When Ti<sub>3</sub>PbO<sub>7</sub> [P2<sub>1</sub>/m] (+3% uniaxial strain along [010]) is calculated with GFN1-xTB (tight binding), the mean atomic volume is 10.8 A^3/atom.

We ran TASK on Hg<sub>3</sub>GeO<sub>4</sub> [P1] (-0.75% biaxial strain in the (100) plane) and found that its calculated energy band gap is 2.62 eV.

We ran GGA-PBEsol on TiSc<sub>2</sub>SrO<sub>6</sub> [P4/mmm] and found that its ΔE<sub>f</sub> is -2.61 eV/atom.

We ran WC on Fe<sub>3</sub>VZr<sub>2</sub> [R-3m] (spins parallel) and found that its net magnetic moment μ is 0.34 μ_B/atom.

We ran DD-RSH-CAM on SiO<sub>2</sub> [P2<sub>1</sub>/c] (-0.75% biaxial strain in the (100) plane) and found that its calculated energy band gap is 10.98 eV. Measurements on unstrained SiO2 (quartz, P3121) find a band gap of 9.0 eV (approximate).

When IrAgCo<sub>4</sub> [P4/mmm] is calculated with WC, the net magnetic moment μ is 1.08 μ_B/atom.

When pyrite-type PbO2 [Pa-3] (+1% biaxial strain in the (001) plane) is calculated with mBEEF, the strain-induced change in total energy is 1.246 meV per atom and the ⟨σ<sub>∥</sub>⟩ (tension positive) is 1.763 GPa.

We ran PBEsol+DMFT on TiTaFeCo [F-43m] (-1% biaxial strain in the (001) plane) and found that its largest long-lived d-shell local moment in the paramagnetic state is 0.564 μB, its largest unscreened (instantaneous) d-shell local moment is 1.735 μB and its mass enhancement factor is 1.695.